Simulation summary

crystal  symmetry  case  theory  computed band-gap energy [eV]
NbO3Rb  #99  -  GGA-PBEsol  1.6
NbO5Ta  #25  [100]–[010] shear strain: +1.2%  LDA  1.9
ordered W0.5Mo0.5O2  #65  ε = +1.5% along [010], all other strain components zero  GGA-PBE  0.0
Y2GeSiO7  Cm  -  GGA-PBEsol  4.5